non-crystalline Ga2O3, reaction Ga-O + H2O → Ga-OH + H-O of one molecule with one Ga-O bond, at one 1.79 Å bond picked for a low product, with the attacked Ga bonded to 4 O, and the leaving O to 2 Ga at an angle of 103° to the bond by PBE0-D3(BJ) on r²SCAN+rVV10 geometries (remark: a learned potential made the glass) → theoretical zone-centre energy gap of the cell prior to the molecule's arrival 4.58 eV, theoretical HOMO–LUMO gap of the reactant-complex cell at Γ 4.56 eV
ZrO2 (P42/nmc), interstitial Cr by HSE (remark: a lower state may be missing; this method missed its lab check on levels) → ZPL for capture of a valence-band hole (initial charge state +2) 3.89 eV, lattice relaxation energy for hole capture by the +2 charge state 1.02 eV, average phonon energy ⟨ħω⟩ for hole trapping at a defect of charge +2 64 meV, lower limit of the Huang-Rhys parameter for hole capture at q = +2 16.0, classical NMP hole-capture barrier (initial charge state +2) 2.02 eV, luminescence peak if a centre of charge +2 captures a hole radiatively 2.87 eV
(2×2) phase of fcc-site O on Ir(111) at 1/4 ML coverage, Si atom (bonded to 4 Cl) of intact adsorbed SiCl4, coverage 0.98 per nm² by PBEsol ΔSCF on r²SCAN+rVV10 geometries (remark: not checked against measurements; at best metastable, as a reacted form is lower) → Si 2p3/2 BE shift from Si with 4 bonded Cl neighbors in SiCl4 vapor (WF of the adsorbate-free surface added) -1.29 eV
amorphous In-Ga-Zn oxide (In:Ga:Zn = 3:1:2), O atom (bonded to 2 In and 1 Ga; 3.05 Å from the defect) at interstitial H (charge -1; as a hydroxyl; nearest metals Ga at 2.4 Å, In at 2.6 Å, In at 2.7 Å, Zn at 3.3 Å and In at 3.6 Å) by HSE06 on r²SCAN geometries (remark: such values missed their lab check; a learned potential made the glass; it may ionize in a larger cell; metals trap two of the electrons, and in HSE06 such forms are almost never as stable as charge +1) → electric quadrupole coupling constant C_Q of the O-17 nucleus 4.71 MHz
TaI5(ads) on TaSi2(10-12) with Si termination by detailed balance with unit sticking on rev-vdW-DF2 (remark: this method missed its lab check on binding energies; some starts fell apart, so it may be short-lived) → log₁₀ of the desorption rate coefficient in s⁻¹ at 200 °C -11.2, log₁₀ of the desorption rate coefficient in s⁻¹ at 300 °C -6.2, log₁₀ of the desorption rate coefficient in s⁻¹ at 400 °C -2.6
bare (110) face of tungsten, reaction SiMe2Cl2 → SiC2H6* + Cl* + Cl* (in which further bonds part too; SiMe2Cl2 = dichlorodimethylsilane), 1.13 nm² cell by RPBE//r²SCAN+rVV10 (remark: not checked against measurements; other bonds change too) → adsorbed-product state energy with respect to the isolated reactants (with annealing of the surface) -1.54 eV
Al1 Ni1 (Pm-3m), vacancy-mediated migration of iron, on Ni's site, paired with a vacancy of Ni by RPBE on r²SCAN geometries → m_Fe at the TS 1.05 μ_B
the reaction Al(CH3)* → Al* + CH3* on Al/Rh-terminated RhAl(110) by rev-vdW-DF2 → r(Al···C) of the scissile bond in the transition structure 2.71 angstrom, abs(ν_imag) at the TS, rigid slab 159 cm-1, q_ads(TS), net Bader charge 0.40 e, ΔE_ZPE‡ for the forward reaction -0.05 eV
rock salt AlN with Y on 50% of the cation sites, stress-free, one quasi-random Al24Y24N48 cell by GGA-PBEsol (remark: the same calculation in HSE06 missed its lab check) → theoretical energy band gap (counting any defect levels) 1.17 eV
removal of one fluorine atom from an isolated SiF2(SH) molecule to leave SiF(SH) by r²SCAN-D4//ωB97X-D3(BJ) (remark: not checked against measurements) → dissociation energy at 0 K 4.87 eV
amorphous InGaZnO4 (a-InGaZnO4), O atom (bonded to 2 Ga and 1 Zn; 2.65 Å from the defect) at an O vacancy holding one H (charge +1; as H on metal; the missing O was bonded to 1 In, 2 Ga and 1 Zn; nearest metals Zn at 2.0 Å, Ga at 2.2 Å, In at 2.3 Å, Zn at 3.3 Å and Ga at 3.4 Å) by r²SCAN (remark: not checked against measurements; a learned potential made the glass; includes a lasting rearrangement of the glass; without the cell's charged background, about 0.2 eV higher per unit of positive charge; with the core hole its sign may differ) → O 1s binding energy shift in the initial-state approximation, relative to the O mean in the pristine film 0.39 eV, initial-state chemical shift of the O 1s XPS binding energy from the same atom's defect-free value -0.08 eV
diamond cubic Si, tellurium–carbon complex (Te_Si–C_i), charge +2, C1 symmetry, local vibrational mode: the 5th highest of 5, mostly of atoms other than the defect's C by r²SCAN → vibrational frequency in the harmonic approximation 529 cm-1, ω_harm (¹²C → ¹³C at the defect's C) 529 cm-1
AlB2-type MgB2 (P6/mmm) by RPBE (remark: not checked against measurements) → resistivity–mean free path product for transport along a, constant-λ approximation 8.64 ×10⁻¹⁶ Ω m², ρ₀λ product along c (constant mean free path approximation) 11.1 ×10⁻¹⁶ Ω m², directionally averaged resistivity–mean free path product, constant-λ approximation 9.34 ×10⁻¹⁶ Ω m²
(2,4-dimethylpentadienyl)(ethylcyclopentadienyl)ruthenium adsorbed on bare RuAl(110), coverage 1.00 per nm², intact by vdW-DF2 (remark: partly dissociated, with a bond stretched by over 18%) → shortest bond length between adsorbate Ru and surface Ru 2.85 angstrom
the gas-phase dissociative ionization e⁻ + AlH(nPr) → AlH⁺ + nPr + 2 e⁻ by ωB97M-V//ωB97X-D3(BJ) (remark: not checked against measurements) → Eth (thermochemical, 0 K) 9.82 eV
C at the Σ7 (0001) twist boundary in hexagonal close-packed Ru, one solute atom per 1.33 nm² by RPBE (remark: only its sign in r2SCAN was checked against measurements) → change in ideal work of separation per segregant atom, Rice-Wang thermodynamic model, segregant at its most favourable site on either fracture surface (negative if embrittling) -0.32 eV
HF* + O* → OH* + F* on Co(0001) by rev-vdW-DF2 (remark: this method missed its lab check; a lower minimum lies just before the saddle; the top lies below the separated reactants or products) → ETS − EIS, with the reactants adsorbed separately as the initial state -0.16 eV
4H-polytype SiC(11-20) otherwise covered by H, reaction PH2* → PH* + H* (decomposition of an adsorbed fragment; the group's H moves to a surface C atom that is bonded to its site) at two bonded surface atoms (Si-PH2 and bare C), 1.07 nm² cell by transition-state theory on ωB97M-V//r²SCAN+rVV10 with a CCSD(T) cluster correction (remark: r2SCAN+rVV10 missed its lab check on barriers) → log k (base 10, s⁻¹), 1100 °C 9.3, log k (base 10, s⁻¹), 1350 °C 9.9, log k (base 10, s⁻¹), 1600 °C 10.3
C:HfO2 in the antipolar Pbca phase, 6.25 cation% C, stress-free, one quasi-random Hf30C2O64 cell by r²SCAN+rVV10 → mean Bader net atomic charge on carbon 2.36 e, mean Bader net atomic charge on hafnium 2.73 e, mean Bader net atomic charge on oxygen -1.35 e
the 180° domain wall on (010) in polar orthorhombic (Pca21) Hf0.5Zr0.5O2, with the tetragonal pattern reversed and the polar layers in register, which is locally Pbca, cations ordered in planes that alternate along c, at +1% biaxial strain across the polar axis by HSE06 on r²SCAN+rVV10 geometries (remark: not checked against measurements) → theoretical energy band gap (of a single domain, on the supercell's k-mesh) 5.61 eV, theoretical energy band gap (with the walls, on the supercell's k-mesh) 5.54 eV, upward shift of the valence band top from its single-domain position -0.01 eV, CBO relative to a single domain -0.07 eV
gaseous PtS2, name: platinum disulfide by binary-encounter-Bethe (BEB) theory on Hartree-Fock orbitals with an ωB97M-V threshold (remark: not checked against measurements; its ionization threshold is unsure; Hartree-Fock's electronic state may differ from DFT's; spin-contaminated) → kiz (Maxwellian, Te = 2 eV) 3.6e-16 m³/s, kiz (Maxwellian, Te = 3 eV) 2.9e-15 m³/s, kiz (Maxwellian, Te = 5 eV) 1.8e-14 m³/s, kiz (Maxwellian, Te = 10 eV) 9e-14 m³/s
CH2CC(ads) → CHCC(ads) + H(ads) on the Mo(111) surface by r²SCAN+rVV10//rev-vdW-DF2 (remark: not checked against measurements) → reaction energy E_rxn, non-interacting separate adsorbates -0.11 eV
hydroxylated α-cristobalite SiO2(101) with 4.9 single silanols per nm², reaction O-Zr(NMe2)3* → O-ZrH(NMe2)2* + MeN=CH2 (β-hydride elimination; following O-H* + Zr(NMe2)4 → O-Zr(NMe2)3* + HNMe2; the grafted Zr is bonded to one O and one OH of the surface), 1.63 nm² cell by ωB97M-V//r²SCAN+rVV10 (remark: not checked against measurements) → activation energy 1.68 eV, backward barrier from the adsorbed products 0.43 eV, energetic span of the reaction path, desorption included (largest rise from any state to a later one) 2.31 eV
reactant complex of the gas-phase ligand exchange Cu(iPr-amd) + AlH(CH3)2 → CuH + Al(iPr-amd)(CH3)2, singlet; iPr-amd: N,N'-diisopropylacetamidinate by PW6B95-D3(BJ)//ωB97X-D3(BJ) (remark: not checked against measurements) → relative enthalpy ΔH at 298 K (isolated reactants taken as zero) -236.6 kJ/mol
otherwise bare MgO(100) slab with adsorbed ClSiMe3, coverage 0.71 per nm², intact by r²SCAN+rVV10 (remark: not checked against measurements; at best metastable, as a reacted form is lower in r2SCAN+rVV10) → ΔE_ads (negative means binding) -0.50 eV
gaseous tetrachlorooxotungsten (WOCl4), O atom (bonded to W), isolated molecule by HSE06 ΔSCF on r²SCAN+rVV10 geometries (remark: its lab check passed, but lacked some of these elements) → O 1s ionization potential (IP, relative to vacuum, aligned to one experimental line) 538.93 eV, ΔEB(O 1s) relative to O bound to 2 H in H2O(g) -0.97 eV
homogeneous gas-phase silylation step Zn(C2H5)2 + SiHCl3 → Zn(SiCl3)(C2H5) + C2H6 by PW6B95-D3(BJ)//ωB97X-D3(BJ) (remark: not checked against measurements) → singlet TS enthalpy relative to isolated reactants (T = 298 K) 130.3 kJ/mol
aq. reaction yielding NH3 + Si(OH)2(NH2)(OP(O)(OH)2) from Si(OH)2(NH2)2 + H3PO4, undissociated molecules at 1 mol/L in pure water, no explicit solvent by LC-ωPBE-D3(BJ)/SMD//B3LYP-D4 (remark: checked against only a few measurements) → ΔG of reaction (25 °C) -55.1 kJ/mol
Ge-I, nitrogen–fluorine complex (N_Ge–F_i), at the measured lattice, charge 0 by r²SCAN (remark: such values missed their lab check; one k-point can split like atoms by about 0.3 eV) → initial-state ΔBE(Ge 2p) vs. defect-free crystal (single atom at r = 4.0 Å from defect center) -0.21 eV, initial-state Ge 2p core-level binding energy shift relative to pristine bulk for an atom 4.1 Å from the defect center (3rd highest value among 3 inequivalent site types at that distance) -0.20 eV, Ge 2p BE shift vs. defect-free bulk in the initial-state approximation (single atom 4.1 Å from the defect centre, 2nd highest in value of 3 environments at this distance) -0.14 eV, germanium 2p initial-state core-level shift (CLS) in binding energy with respect to the pristine crystal, for the one atom with the highest value among 3 inequivalent types 4.1 Å from the center of the defect -0.05 eV, average change in germanium 2p binding energy from its perfect-crystal value for 2 atoms 4.2 Å from the defect center (initial-state approximation) -0.20 eV, initial-state ΔBE(Ge 2p) vs. defect-free crystal (single atom at r = 4.5 Å from defect center) 0.02 eV
Co at the coincidence heterointerface formed by Ta-terminated trigonal Ta2N(0001) and Cu(111), one solute atom per 0.72 nm², matched at 13:9 surface cells, rotated by 13.9°, Ta2N strained by -1.2% and -1.2% by r²SCAN (remark: not checked against measurements; an idealized interface, with no sites tried inside the Ta2N; the conductor would break within itself first) → surface segregation energy, substitutional solute in bulk Cu to the Cu fracture surface, negative if bound 0.01 eV
β-Si3N4 (P63/m), silicon-site yttrium (Y_Si), charge -2, spin 1/2, about Cs symmetry, nucleus: N with 3 Si at 1.71 to 1.76 Å, 3.25 Å from the atom with the most spin by r²SCAN on HSE06 geometries (remark: this charge is never the stable one; in a test radical the isotropic part was over 25% off the all-electron value) → ¹⁴N isotropic hyperfine coupling constant 53.0 MHz, axial part b of the ¹⁴N hyperfine interaction (A∥ = a_iso + 2b) 2.16 MHz
H-terminated Si0.5Ge0.5(100)-(2×1) with one H per dimer atom, etch step (*Ge)(*GeH)(*Si)SiH + HF(g) → (*GeH)(*Si)SiHF + *GeH (HF breaking the Si-Ge back bond), at the Si that starts bonded to H at 1.49, Si at 2.36, Ge at 2.40 and Ge at 2.45 Å, whose 2.40 Å bond breaks, 1.22 nm² cell by transition-state theory on rev-vdW-DF2//r²SCAN+rVV10 (remark: r2SCAN+rVV10 missed its lab check on barriers; one random arrangement of the alloy) → base-10 logarithm of the reaction rate in s⁻¹ per unoccupied site, starting from the gaseous reactant at 1 Torr and 25 °C -16.3, base-10 logarithm of the reaction rate in s⁻¹ per unoccupied site, starting from the gaseous reactant at 1 Torr and 250 °C -7.9, base-10 logarithm of the reaction rate in s⁻¹ per unoccupied site, starting from the gaseous reactant at 1 Torr and 600 °C -3.4, log10 of the rate constant in s⁻¹ for passage from the adsorbed state through the TS at 25 °C -10.3, log10 of the rate constant in s⁻¹ for passage from the adsorbed state through the TS at 250 °C -0.7